Relaxed structures from a DFT study of the reaction Si2H5* → SiH2* + SiH3* (decomposition of an adsorbed fragment; the group's SiH3 moves to a surface Si atom that is two bonds from its site, and its Si atom bonds to a surface Ge atom that is two bonds from its site) at the two atoms of one dimer (Si-Si2H5 and Si-H) on otherwise clean Si0.5Ge0.5(001)-2×1, strained to the lattice of Si (−2.0%)

They can include metastable forms and reference structures, such as a clean host or a free molecule. Learned potentials proposed many of the starting structures, and made any amorphous part.

A slab (Ge55H38Si59), relaxed in r2SCAN+rVV10 with the first 64 atoms held:
152
Lattice="15.3748 0 0 0 15.3748 0 0 0 25" pbc="T T F"
H 1.922 0.803 6.033
H 5.766 0.766 6
H 9.609 0.803 6.033
H 13.453 0.766 6
H 1.922 3.04 6.033
H 9.609 3.04 6.033
H 5.766 3.078 6
H 13.453 3.078 6
H 1.922 4.647 6.033
H 5.766 4.647 6.033
H 9.609 4.61 6
H 13.453 4.61 6
H 1.922 6.884 6.033
H 5.766 6.884 6.033
H 9.609 6.921 6
H 13.453 6.921 6
H 1.922 8.453 6
H 5.766 8.453 6
H 9.609 8.453 6
H 13.453 8.491 6.033
H 13.453 10.728 6.033
H 1.922 10.765 6
H 5.766 10.765 6
H 9.609 10.765 6
H 1.922 12.335 6.033
H 5.766 12.335 6.033
H 9.609 12.297 6
H 13.453 12.335 6.033
H 1.922 14.571 6.033
H 5.766 14.571 6.033
H 9.609 14.609 6
H 13.453 14.571 6.033
Si 1.922 1.922 7.018
Ge 5.766 1.922 7.018
Si 9.609 1.922 7.018
Ge 13.453 1.922 7.018
Si 1.922 5.766 7.018
Si 5.766 5.766 7.018
Ge 9.609 5.766 7.018
Ge 13.453 5.766 7.018
Ge 1.922 9.609 7.018
Ge 5.766 9.609 7.018
Ge 9.609 9.609 7.018
Si 13.453 9.609 7.018
Si 1.922 13.453 7.018
Si 5.766 13.453 7.018
Ge 9.609 13.453 7.018
Si 13.453 13.453 7.018
Si 0 1.922 8.424
Ge 3.844 1.922 8.424
Si 7.687 1.922 8.424
Ge 11.531 1.922 8.424
Ge 0 5.766 8.424
Si 3.844 5.766 8.424
Ge 7.687 5.766 8.424
Ge 11.531 5.766 8.424
Ge 0 9.609 8.424
Si 3.844 9.609 8.424
Si 7.687 9.609 8.424
Si 11.531 9.609 8.424
Ge 0 13.453 8.424
Ge 3.844 13.453 8.424
Si 7.687 13.453 8.424
Si 11.531 13.453 8.424
Si 7.688 0 9.786
Si 15.331 0.028 9.813
Ge 7.652 3.817 9.845
Si 11.578 3.844 9.83
Ge 15.298 3.814 9.838
Si 3.861 3.87 9.797
Ge 3.861 7.688 9.805
Ge 7.692 7.716 9.836
Ge 11.576 7.713 9.847
Si 15.372 7.687 9.827
Ge 3.851 11.505 9.842
Si 7.68 11.529 9.78
Si 11.546 11.533 9.767
Si 15.35 11.532 9.814
Ge 3.863 0 9.864
Ge 11.561 15.342 9.872
Si 1.878 0.035 11.121
Ge 1.928 3.821 11.148
Si 1.915 7.723 11.125
Si 1.875 11.517 11.136
Si 9.616 11.532 11.074
Ge 9.644 3.808 11.181
Si 9.628 7.721 11.164
Si 9.569 15.345 11.166
Ge 5.714 3.842 11.331
Si 13.413 3.822 11.308
Ge 5.77 7.703 11.318
Ge 13.515 7.703 11.34
Ge 5.803 11.537 11.307
Ge 13.443 11.534 11.26
Ge 5.82 15.371 11.311
Si 13.489 15.369 11.317
Si 9.668 9.647 12.432
Si 1.923 1.889 12.508
Si 9.595 1.864 12.533
Ge 1.917 5.807 12.525
Ge 9.661 5.799 12.538
Si 1.909 9.618 12.472
Si 9.578 13.406 12.465
Ge 1.898 13.476 12.485
Si 13.433 1.913 12.696
Si 13.481 9.64 12.745
Si 13.476 13.456 12.71
Ge 5.714 1.914 12.821
Ge 13.483 5.723 12.799
Ge 5.757 5.784 12.813
Ge 5.751 9.619 12.809
Ge 5.784 13.452 12.829
Si 7.871 9.618 13.929
Ge 0.047 2.039 14.028
Si 3.68 9.507 14.047
Si 0.1 9.704 13.998
Ge 11.456 9.704 14.02
Si 0.042 13.273 14.043
Ge 11.452 13.287 13.989
Si 3.673 1.772 14.071
Ge 7.782 1.759 14.131
Ge 11.467 2.049 14.076
Si 0.105 5.63 14.128
Si 7.847 13.525 14.071
Si 3.726 13.623 14.083
Ge 11.456 5.711 14.17
Ge 7.792 5.846 14.153
Ge 3.75 5.948 14.186
Si 0.949 7.685 14.801
Ge 2.819 11.572 14.84
Ge 2.822 3.837 14.911
Ge 0.902 15.312 14.903
Ge 10.555 15.34 14.869
Ge 8.769 3.8 15.004
Si 8.662 11.534 14.992
Si 8.525 7.823 15.285
Si 10.916 7.754 15.275
Si 0.521 11.484 15.52
Si 0.527 3.831 15.607
Si 3.147 7.801 15.612
Si 8.273 15.276 15.614
Ge 3.281 0.004 15.725
Si 11.065 3.841 15.66
Ge 11.04 11.511 15.707
H 7.698 11.467 16.483
H 11.41 7.837 16.682
H 6.058 8.07 17.29
Si 7.525 8.323 17.336
Si 7.749 10.617 17.804
H 9.015 11.03 18.448
H 8.109 7.614 18.509
H 6.583 11.21 18.508

A slab (Ge55H38Si59), relaxed in r2SCAN+rVV10 with the first 64 atoms held:
152
Lattice="15.3748 0 0 0 15.3748 0 0 0 25" pbc="T T F"
H 1.922 0.803 6.033
H 5.766 0.766 6
H 9.609 0.803 6.033
H 13.453 0.766 6
H 1.922 3.04 6.033
H 9.609 3.04 6.033
H 5.766 3.078 6
H 13.453 3.078 6
H 1.922 4.647 6.033
H 5.766 4.647 6.033
H 9.609 4.61 6
H 13.453 4.61 6
H 1.922 6.884 6.033
H 5.766 6.884 6.033
H 9.609 6.921 6
H 13.453 6.921 6
H 1.922 8.453 6
H 5.766 8.453 6
H 9.609 8.453 6
H 13.453 8.491 6.033
H 13.453 10.728 6.033
H 1.922 10.765 6
H 5.766 10.765 6
H 9.609 10.765 6
H 1.922 12.335 6.033
H 5.766 12.335 6.033
H 9.609 12.297 6
H 13.453 12.335 6.033
H 1.922 14.571 6.033
H 5.766 14.571 6.033
H 9.609 14.609 6
H 13.453 14.571 6.033
Si 1.922 1.922 7.018
Ge 5.766 1.922 7.018
Si 9.609 1.922 7.018
Ge 13.453 1.922 7.018
Si 1.922 5.766 7.018
Si 5.766 5.766 7.018
Ge 9.609 5.766 7.018
Ge 13.453 5.766 7.018
Ge 1.922 9.609 7.018
Ge 5.766 9.609 7.018
Ge 9.609 9.609 7.018
Si 13.453 9.609 7.018
Si 1.922 13.453 7.018
Si 5.766 13.453 7.018
Ge 9.609 13.453 7.018
Si 13.453 13.453 7.018
Si 0 1.922 8.424
Ge 3.844 1.922 8.424
Si 7.687 1.922 8.424
Ge 11.531 1.922 8.424
Ge 0 5.766 8.424
Si 3.844 5.766 8.424
Ge 7.687 5.766 8.424
Ge 11.531 5.766 8.424
Ge 0 9.609 8.424
Si 3.844 9.609 8.424
Si 7.687 9.609 8.424
Si 11.531 9.609 8.424
Ge 0 13.453 8.424
Ge 3.844 13.453 8.424
Si 7.687 13.453 8.424
Si 11.531 13.453 8.424
Si 7.678 0.001 9.788
Si 15.318 0.027 9.813
Ge 7.657 3.818 9.836
Si 11.582 3.843 9.834
Ge 15.321 3.816 9.847
Si 3.887 3.869 9.787
Ge 3.843 7.685 9.822
Ge 11.562 7.716 9.834
Si 15.359 7.688 9.819
Ge 3.863 11.504 9.827
Si 7.697 11.528 9.767
Si 11.559 11.536 9.777
Si 15.351 11.535 9.821
Ge 7.681 7.71 9.852
Ge 11.553 15.342 9.863
Ge 3.834 15.373 9.877
Si 1.847 0.025 11.15
Ge 1.972 3.813 11.144
Si 1.881 7.715 11.141
Si 1.897 11.511 11.117
Si 9.621 11.534 11.076
Ge 9.639 3.797 11.178
Si 9.634 7.714 11.171
Si 9.565 15.348 11.159
Ge 5.801 0 11.312
Si 13.473 -0.001 11.305
Ge 5.732 3.848 11.322
Si 13.424 3.824 11.309
Ge 5.751 7.682 11.348
Ge 13.492 7.729 11.312
Ge 5.822 11.518 11.27
Ge 13.454 11.559 11.292
Si 9.671 9.647 12.436
Si 1.922 1.895 12.523
Si 9.599 1.857 12.539
Ge 1.919 5.788 12.537
Ge 9.6 5.784 12.542
Si 1.907 9.628 12.464
Ge 1.891 13.442 12.498
Si 9.63 13.416 12.46
Si 13.434 1.92 12.684
Si 13.476 9.644 12.749
Si 13.447 13.491 12.742
Ge 5.726 1.915 12.813
Ge 5.78 5.76 12.845
Ge 13.501 5.753 12.758
Ge 5.749 9.627 12.798
Ge 5.759 13.429 12.783
Si 7.867 9.618 13.926
Ge 0.036 1.872 14.034
Si 0.101 9.556 13.993
Si 3.677 9.7 14.03
Ge 11.453 9.726 14.033
Si 7.816 13.418 14.021
Ge 11.415 13.444 14.045
Ge 11.469 1.825 14.06
Si 3.689 1.995 14.079
Ge 11.495 5.834 14.14
Si 0.093 5.923 14.122
Si 3.733 13.271 14.08
Si 0.025 13.578 14.074
Ge 7.78 2.009 14.152
Ge 3.764 5.63 14.22
Ge 7.821 5.707 14.196
Si 0.944 3.897 14.847
Si 2.801 7.691 14.814
Si 0.938 11.577 14.784
Si 10.54 3.829 14.883
Ge 2.853 15.31 14.882
Si 8.78 15.365 14.855
Si 8.74 11.509 14.996
Si 8.435 7.777 15.259
Si 10.828 7.802 15.298
Si 0.574 7.78 15.518
Ge 0.474 0.005 15.686
Ge 3.202 3.74 15.749
Ge 3.217 11.48 15.661
Ge 11.099 11.569 15.693
Ge 11.046 15.321 15.674
Ge 8.294 3.833 15.801
H 7.732 11.437 16.495
H 11.354 7.828 16.694
H 5.9 8.143 17.12
Si 7.373 8.312 17.272
Si 7.698 10.577 17.803
H 7.818 7.55 18.471
H 8.983 10.901 18.461
H 6.565 11.225 18.512

A slab (Ge55H38Si59), relaxed in r2SCAN+rVV10 with the first 64 atoms held:
152
Lattice="15.3748 0 0 0 15.3748 0 0 0 25" pbc="T T F"
H 1.922 0.803 6.033
H 5.766 0.766 6
H 9.609 0.803 6.033
H 13.453 0.766 6
H 1.922 3.04 6.033
H 9.609 3.04 6.033
H 5.766 3.078 6
H 13.453 3.078 6
H 1.922 4.647 6.033
H 5.766 4.647 6.033
H 9.609 4.61 6
H 13.453 4.61 6
H 1.922 6.884 6.033
H 5.766 6.884 6.033
H 9.609 6.921 6
H 13.453 6.921 6
H 1.922 8.453 6
H 5.766 8.453 6
H 9.609 8.453 6
H 13.453 8.491 6.033
H 13.453 10.728 6.033
H 1.922 10.765 6
H 5.766 10.765 6
H 9.609 10.765 6
H 1.922 12.335 6.033
H 5.766 12.335 6.033
H 9.609 12.297 6
H 13.453 12.335 6.033
H 1.922 14.571 6.033
H 5.766 14.571 6.033
H 9.609 14.609 6
H 13.453 14.571 6.033
Si 1.922 1.922 7.018
Ge 5.766 1.922 7.018
Si 9.609 1.922 7.018
Ge 13.453 1.922 7.018
Si 1.922 5.766 7.018
Si 5.766 5.766 7.018
Ge 9.609 5.766 7.018
Ge 13.453 5.766 7.018
Ge 1.922 9.609 7.018
Ge 5.766 9.609 7.018
Ge 9.609 9.609 7.018
Si 13.453 9.609 7.018
Si 1.922 13.453 7.018
Si 5.766 13.453 7.018
Ge 9.609 13.453 7.018
Si 13.453 13.453 7.018
Si 0 1.922 8.424
Ge 3.844 1.922 8.424
Si 7.687 1.922 8.424
Ge 11.531 1.922 8.424
Ge 0 5.766 8.424
Si 3.844 5.766 8.424
Ge 7.687 5.766 8.424
Ge 11.531 5.766 8.424
Ge 0 9.609 8.424
Si 3.844 9.609 8.424
Si 7.687 9.609 8.424
Si 11.531 9.609 8.424
Ge 0 13.453 8.424
Ge 3.844 13.453 8.424
Si 7.687 13.453 8.424
Si 11.531 13.453 8.424
Si 7.678 0.001 9.789
Si 15.318 0.027 9.812
Ge 7.657 3.818 9.836
Si 11.583 3.843 9.834
Ge 15.322 3.815 9.847
Si 3.888 3.868 9.787
Ge 3.844 7.686 9.823
Ge 11.561 7.716 9.833
Si 15.361 7.688 9.819
Ge 3.863 11.504 9.827
Si 7.697 11.528 9.768
Si 11.558 11.535 9.777
Si 15.351 11.535 9.821
Ge 3.834 -0.001 9.877
Ge 7.68 7.711 9.852
Ge 11.552 15.342 9.863
Si 1.846 0.029 11.149
Ge 1.973 3.814 11.144
Si 1.882 7.719 11.142
Si 1.897 11.512 11.118
Si 9.62 11.534 11.078
Ge 9.64 3.796 11.176
Si 9.634 7.715 11.171
Si 9.564 15.347 11.16
Ge 5.801 0 11.314
Ge 5.733 3.85 11.323
Si 13.425 3.822 11.308
Ge 5.751 7.684 11.349
Ge 13.492 7.725 11.309
Ge 5.822 11.52 11.271
Ge 13.453 11.557 11.29
Si 13.473 15.372 11.303
Si 9.67 9.646 12.438
Si 1.922 1.896 12.527
Si 9.597 1.858 12.538
Ge 1.922 5.79 12.533
Ge 9.601 5.783 12.539
Si 1.909 9.631 12.469
Ge 1.89 13.445 12.494
Si 9.628 13.415 12.464
Si 13.433 1.917 12.683
Si 13.476 9.639 12.745
Si 13.445 13.49 12.737
Ge 5.727 1.917 12.815
Ge 13.502 5.75 12.756
Ge 5.783 5.761 12.845
Ge 5.75 9.63 12.802
Ge 5.761 13.429 12.785
Si 7.867 9.618 13.933
Ge 0.033 1.86 14.039
Si 0.096 9.544 13.994
Si 3.679 9.707 14.038
Ge 11.456 9.723 14.031
Si 7.815 13.413 14.03
Ge 11.417 13.443 14.044
Ge 11.467 1.823 14.059
Si 3.691 2.002 14.083
Ge 11.496 5.832 14.137
Si 0.097 5.911 14.115
Si 3.73 13.279 14.076
Si 0.023 13.572 14.065
Ge 7.781 2.007 14.153
Ge 3.764 5.637 14.216
Ge 7.825 5.707 14.194
Si 0.946 3.884 14.844
Si 2.806 7.697 14.818
Si 0.928 11.568 14.773
Si 10.539 3.827 14.881
Ge 2.854 15.318 14.883
Si 8.78 15.361 14.857
Si 8.755 11.506 14.996
Si 8.438 7.775 15.259
Si 10.832 7.8 15.295
Si 0.575 7.767 15.51
Ge 3.204 3.748 15.748
Ge 3.2 11.492 15.658
Ge 11.111 11.567 15.69
Ge 11.046 15.319 15.674
Ge 0.472 15.366 15.687
Ge 8.294 3.834 15.802
H 7.946 11.39 16.582
H 11.358 7.824 16.691
H 5.975 7.762 17.25
Si 7.386 8.238 17.3
H 5.811 11.08 17.53
Si 7.192 10.555 17.666
H 8.037 7.657 18.504
H 7.837 11.073 18.898

A slab (Ge55H38Si59), relaxed in r2SCAN+rVV10 with the first 64 atoms held:
152
Lattice="15.3748 0 0 0 15.3748 0 0 0 25" pbc="T T F"
H 1.922 0.803 6.033
H 5.766 0.766 6
H 9.609 0.803 6.033
H 13.453 0.766 6
H 1.922 3.04 6.033
H 9.609 3.04 6.033
H 5.766 3.078 6
H 13.453 3.078 6
H 1.922 4.647 6.033
H 5.766 4.647 6.033
H 9.609 4.61 6
H 13.453 4.61 6
H 1.922 6.884 6.033
H 5.766 6.884 6.033
H 9.609 6.922 6
H 13.453 6.922 6
H 1.922 8.453 6
H 5.766 8.453 6
H 9.609 8.453 6
H 13.453 8.491 6.033
H 13.453 10.728 6.033
H 1.922 10.765 6
H 5.766 10.765 6
H 9.609 10.765 6
H 1.922 12.335 6.033
H 5.766 12.335 6.033
H 9.609 12.297 6
H 13.453 12.335 6.033
H 1.922 14.571 6.033
H 5.766 14.571 6.033
H 9.609 14.609 6
H 13.453 14.571 6.033
Si 1.922 1.922 7.018
Ge 5.766 1.922 7.018
Si 9.609 1.922 7.018
Ge 13.453 1.922 7.018
Si 1.922 5.766 7.018
Si 5.766 5.766 7.018
Ge 9.609 5.766 7.018
Ge 13.453 5.766 7.018
Ge 1.922 9.609 7.018
Ge 5.766 9.609 7.018
Ge 9.609 9.609 7.018
Si 13.453 9.609 7.018
Si 1.922 13.453 7.018
Si 5.766 13.453 7.018
Ge 9.609 13.453 7.018
Si 13.453 13.453 7.018
Si 0 1.922 8.424
Ge 3.844 1.922 8.424
Si 7.687 1.922 8.424
Ge 11.531 1.922 8.424
Ge 0 5.766 8.424
Si 3.844 5.766 8.424
Ge 7.687 5.766 8.424
Ge 11.531 5.766 8.424
Ge 0 9.609 8.424
Si 3.844 9.609 8.424
Si 7.687 9.609 8.424
Si 11.531 9.609 8.424
Ge 0 13.453 8.424
Ge 3.844 13.453 8.424
Si 7.687 13.453 8.424
Si 11.531 13.453 8.424
Si 7.674 0.002 9.784
Si 15.322 0.027 9.811
Ge 7.656 3.817 9.836
Si 11.583 3.843 9.836
Ge 15.321 3.814 9.844
Si 3.887 3.869 9.788
Ge 3.844 7.687 9.824
Ge 11.555 7.72 9.84
Si 15.357 7.689 9.819
Ge 3.866 11.502 9.829
Si 7.7 11.528 9.772
Si 11.557 11.532 9.783
Si 15.353 11.535 9.821
Ge 3.833 -0.001 9.875
Ge 7.675 7.711 9.852
Ge 11.557 15.343 9.86
Si 1.849 0.023 11.15
Ge 1.969 3.808 11.141
Si 1.878 7.711 11.137
Si 1.897 11.507 11.118
Si 9.621 11.524 11.094
Si 9.565 15.354 11.144
Ge 9.638 3.795 11.177
Si 9.621 7.717 11.176
Ge 5.8 0.004 11.309
Si 13.478 0.001 11.302
Si 13.429 3.825 11.308
Ge 5.733 3.853 11.322
Ge 13.491 7.729 11.313
Ge 5.827 11.515 11.275
Ge 13.457 11.555 11.294
Ge 5.752 7.686 11.354
Si 9.645 13.428 12.449
Si 1.922 1.892 12.523
Si 9.598 1.853 12.539
Ge 1.92 5.782 12.526
Ge 9.601 5.78 12.538
Si 1.904 9.622 12.462
Si 9.648 9.639 12.473
Ge 1.899 13.44 12.496
Si 13.438 1.92 12.682
Si 13.464 13.492 12.736
Ge 5.723 1.919 12.811
Ge 5.785 5.762 12.847
Ge 13.514 5.752 12.758
Ge 5.757 9.629 12.814
Si 13.487 9.642 12.756
Ge 5.759 13.433 12.775
Ge 0.038 1.869 14.036
Si 0.11 9.546 14.005
Si 7.844 9.613 14.017
Si 3.672 9.707 14.02
Ge 11.457 9.694 14.041
Si 7.815 13.441 14.016
Ge 11.431 13.485 14.035
Ge 11.472 1.824 14.056
Si 3.689 2.003 14.08
Ge 11.503 5.827 14.128
Si 0.107 5.929 14.124
Si 3.737 13.276 14.081
Si 0.037 13.575 14.073
Ge 7.774 2.016 14.155
Ge 3.754 5.638 14.193
Ge 7.83 5.721 14.193
Si 8.79 0.003 14.843
Si 0.948 3.897 14.839
Si 2.822 7.702 14.84
Si 8.86 11.545 14.837
Si 0.947 11.572 14.781
Si 10.541 3.827 14.876
Ge 2.858 15.317 14.883
Si 8.442 7.754 15.32
Si 10.835 7.776 15.309
Si 0.58 7.776 15.544
Ge 0.477 0.002 15.688
Ge 3.206 3.756 15.739
Ge 3.225 11.479 15.657
Ge 11.115 11.584 15.658
Ge 11.054 15.333 15.688
Ge 8.296 3.842 15.796
H 11.382 7.798 16.696
H 4.516 8.255 16.752
H 5.175 5.972 17.152
Si 7.608 7.962 17.496
Si 5.347 7.369 17.63
H 7.802 9.364 17.961
H 8.361 7.058 18.409
H 4.821 7.478 19.014

A slab (Ge55H38Si59), relaxed in r2SCAN+rVV10 with the first 64 atoms held:
152
Lattice="15.3748 0 0 0 15.3748 0 0 0 25" pbc="T T F"
H 1.922 0.803 6.033
H 5.766 0.766 6
H 9.609 0.803 6.033
H 13.453 0.766 6
H 1.922 3.04 6.033
H 9.609 3.04 6.033
H 5.766 3.078 6
H 13.453 3.078 6
H 1.922 4.647 6.033
H 5.766 4.647 6.033
H 9.609 4.61 6
H 13.453 4.61 6
H 1.922 6.884 6.033
H 5.766 6.884 6.033
H 9.609 6.922 6
H 13.453 6.922 6
H 1.922 8.453 6
H 5.766 8.453 6
H 9.609 8.453 6
H 13.453 8.491 6.033
H 13.453 10.728 6.033
H 1.922 10.765 6
H 5.766 10.765 6
H 9.609 10.765 6
H 1.922 12.335 6.033
H 5.766 12.335 6.033
H 9.609 12.297 6
H 13.453 12.335 6.033
H 1.922 14.571 6.033
H 5.766 14.571 6.033
H 9.609 14.609 6
H 13.453 14.571 6.033
Si 1.922 1.922 7.018
Ge 5.766 1.922 7.018
Si 9.609 1.922 7.018
Ge 13.453 1.922 7.018
Si 1.922 5.766 7.018
Si 5.766 5.766 7.018
Ge 9.609 5.766 7.018
Ge 13.453 5.766 7.018
Ge 1.922 9.609 7.018
Ge 5.766 9.609 7.018
Ge 9.609 9.609 7.018
Si 13.453 9.609 7.018
Si 1.922 13.453 7.018
Si 5.766 13.453 7.018
Ge 9.609 13.453 7.018
Si 13.453 13.453 7.018
Si 0 1.922 8.424
Ge 3.844 1.922 8.424
Si 7.687 1.922 8.424
Ge 11.531 1.922 8.424
Ge 0 5.766 8.424
Si 3.844 5.766 8.424
Ge 7.687 5.766 8.424
Ge 11.531 5.766 8.424
Ge 0 9.609 8.424
Si 3.844 9.609 8.424
Si 7.687 9.609 8.424
Si 11.531 9.609 8.424
Ge 0 13.453 8.424
Ge 3.844 13.453 8.424
Si 7.687 13.453 8.424
Si 11.531 13.453 8.424
Si 7.674 0.002 9.784
Si 15.322 0.027 9.811
Ge 7.658 3.817 9.836
Si 11.583 3.842 9.834
Ge 15.324 3.816 9.847
Si 3.888 3.869 9.787
Ge 3.843 7.686 9.825
Ge 11.555 7.72 9.839
Si 15.357 7.688 9.821
Ge 3.865 11.502 9.829
Si 7.699 11.527 9.772
Si 11.557 11.533 9.781
Si 15.352 11.534 9.822
Ge 3.833 -0.001 9.875
Ge 7.673 7.711 9.852
Ge 11.558 15.343 9.859
Si 1.849 0.025 11.15
Ge 1.974 3.815 11.145
Si 1.88 7.714 11.141
Si 1.898 11.508 11.118
Si 9.621 11.527 11.091
Si 9.565 15.355 11.143
Ge 9.641 3.795 11.176
Si 9.621 7.715 11.174
Ge 5.799 0.001 11.308
Si 13.478 0.001 11.301
Si 13.427 3.824 11.307
Ge 5.732 3.851 11.321
Ge 13.489 7.728 11.314
Ge 5.826 11.512 11.275
Ge 13.454 11.556 11.293
Ge 5.75 7.684 11.355
Si 9.643 13.429 12.449
Si 1.925 1.895 12.523
Si 9.601 1.854 12.536
Ge 1.925 5.789 12.539
Ge 9.601 5.78 12.537
Si 1.907 9.625 12.467
Si 9.651 9.64 12.466
Ge 1.898 13.441 12.496
Si 13.439 1.92 12.682
Si 13.462 13.492 12.735
Ge 5.724 1.916 12.809
Ge 5.784 5.759 12.848
Ge 13.506 5.75 12.758
Ge 5.755 9.627 12.815
Si 13.479 9.642 12.755
Ge 5.759 13.431 12.775
Ge 0.04 1.872 14.034
Si 0.103 9.552 14
Si 7.846 9.605 14.004
Si 3.675 9.702 14.035
Ge 11.452 9.689 14.044
Si 7.813 13.435 14.016
Ge 11.429 13.483 14.035
Ge 11.474 1.82 14.056
Si 3.691 1.998 14.08
Ge 7.777 2.008 14.147
Ge 11.499 5.828 14.133
Si 0.098 5.926 14.124
Si 3.736 13.272 14.08
Si 0.034 13.578 14.072
Ge 3.768 5.634 14.224
Ge 7.829 5.715 14.189
Si 0.949 3.899 14.844
Si 2.8 7.694 14.82
Si 8.858 11.535 14.83
Si 0.945 11.575 14.779
Si 8.79 15.371 14.842
Si 10.541 3.823 14.874
Ge 2.858 15.313 14.882
Si 8.43 7.748 15.317
Si 10.822 7.773 15.315
Si 0.572 7.777 15.53
Ge 0.478 0.005 15.687
Ge 3.219 11.483 15.665
Ge 11.109 11.582 15.657
Ge 11.054 15.33 15.689
Ge 3.205 3.743 15.751
Ge 8.297 3.831 15.787
H 11.374 7.799 16.701
H 6.039 8.139 17.326
Si 7.522 8.039 17.451
H 8.016 9.351 17.961
H 9.492 5.887 18.69
H 7.181 5.18 18.803
Si 8.1 6.334 18.952
H 8.019 6.842 20.346

A slab (Ge55H38Si59), relaxed in r2SCAN+rVV10 with the first 64 atoms held:
152
Lattice="15.3748 0 0 0 15.3748 0 0 0 25" pbc="T T F"
H 1.922 0.803 6.033
H 5.766 0.766 6
H 9.609 0.803 6.033
H 13.453 0.766 6
H 1.922 3.04 6.033
H 9.609 3.04 6.033
H 5.766 3.078 6
H 13.453 3.078 6
H 1.922 4.647 6.033
H 5.766 4.647 6.033
H 9.609 4.61 6
H 13.453 4.61 6
H 1.922 6.884 6.033
H 5.766 6.884 6.033
H 9.609 6.922 6
H 13.453 6.922 6
H 1.922 8.453 6
H 5.766 8.453 6
H 9.609 8.453 6
H 13.453 8.491 6.033
H 13.453 10.728 6.033
H 1.922 10.765 6
H 5.766 10.765 6
H 9.609 10.765 6
H 1.922 12.335 6.033
H 5.766 12.335 6.033
H 9.609 12.297 6
H 13.453 12.335 6.033
H 1.922 14.571 6.033
H 5.766 14.571 6.033
H 9.609 14.609 6
H 13.453 14.571 6.033
Si 1.922 1.922 7.018
Ge 5.766 1.922 7.018
Si 9.609 1.922 7.018
Ge 13.453 1.922 7.018
Si 1.922 5.766 7.018
Si 5.766 5.766 7.018
Ge 9.609 5.766 7.018
Ge 13.453 5.766 7.018
Ge 1.922 9.609 7.018
Ge 5.766 9.609 7.018
Ge 9.609 9.609 7.018
Si 13.453 9.609 7.018
Si 1.922 13.453 7.018
Si 5.766 13.453 7.018
Ge 9.609 13.453 7.018
Si 13.453 13.453 7.018
Si 0 1.922 8.424
Ge 3.844 1.922 8.424
Si 7.687 1.922 8.424
Ge 11.531 1.922 8.424
Ge 0 5.766 8.424
Si 3.844 5.766 8.424
Ge 7.687 5.766 8.424
Ge 11.531 5.766 8.424
Ge 0 9.609 8.424
Si 3.844 9.609 8.424
Si 7.687 9.609 8.424
Si 11.531 9.609 8.424
Ge 0 13.453 8.424
Ge 3.844 13.453 8.424
Si 7.687 13.453 8.424
Si 11.531 13.453 8.424
Si 7.667 0.002 9.787
Si 15.325 0.03 9.812
Ge 7.675 3.815 9.836
Si 11.6 3.846 9.834
Ge 15.324 3.814 9.846
Si 3.89 3.868 9.787
Ge 3.835 7.689 9.822
Ge 7.66 7.715 9.844
Ge 11.545 7.718 9.84
Si 15.35 7.686 9.821
Ge 3.883 11.502 9.837
Si 7.694 11.527 9.776
Si 11.549 11.53 9.78
Si 15.37 11.533 9.816
Ge 11.55 15.347 9.856
Ge 3.842 15.371 9.876
Si 1.854 0.024 11.146
Ge 1.972 3.808 11.141
Si 1.872 7.71 11.139
Si 1.909 11.509 11.121
Si 9.618 11.524 11.095
Si 9.562 15.361 11.143
Ge 9.664 3.808 11.176
Si 9.603 7.724 11.164
Si 13.469 0.015 11.293
Ge 5.745 3.839 11.312
Si 13.438 3.835 11.32
Ge 5.741 7.712 11.349
Ge 13.48 7.703 11.317
Ge 5.834 11.525 11.306
Ge 13.461 11.544 11.266
Ge 5.796 15.354 11.327
Si 9.524 13.431 12.437
Si 1.92 1.891 12.521
Si 9.591 1.866 12.531
Ge 1.913 5.779 12.528
Ge 9.656 5.798 12.526
Si 1.905 9.622 12.464
Si 9.568 9.634 12.47
Ge 1.908 13.445 12.498
Si 13.438 1.92 12.696
Si 13.51 9.638 12.73
Si 13.518 13.483 12.687
Ge 5.713 1.916 12.809
Ge 13.481 5.749 12.804
Ge 5.747 5.764 12.803
Ge 5.78 9.628 12.846
Ge 5.812 13.43 12.838
Ge 11.466 13.48 13.924
Ge 0.042 1.869 14.04
Si 0.112 9.539 14.011
Ge 11.47 9.548 13.979
Si 3.678 9.707 14.019
Ge 7.773 1.769 14.126
Si 3.683 1.994 14.08
Ge 11.469 2.073 14.077
Ge 7.787 5.847 14.128
Si 0.102 5.922 14.128
Si 7.859 9.706 14.076
Si 3.75 13.272 14.08
Si 7.867 13.429 14.093
Si 0.05 13.574 14.078
Ge 3.748 5.637 14.196
Ge 11.445 5.716 14.162
Si 0.958 3.897 14.841
Si 2.822 7.706 14.833
Si 0.949 11.564 14.781
Ge 10.452 0.051 14.906
Ge 10.426 11.528 14.885
Ge 2.858 15.305 14.886
Ge 8.762 3.809 14.991
Si 10.826 7.701 15.319
Si 8.437 7.804 15.333
Si 0.587 7.767 15.546
Si 8.155 11.561 15.541
Si 8.178 15.255 15.594
Ge 0.476 0.003 15.695
Ge 3.215 3.749 15.742
Si 11.061 3.854 15.656
Ge 3.222 11.478 15.655
H 11.384 7.817 16.698
H 4.585 8.348 16.804
H 5.089 6.009 17.105
Si 7.649 7.787 17.535
Si 5.349 7.372 17.641
H 7.993 9.064 18.213
H 8.329 6.672 18.254
H 4.832 7.448 19.031
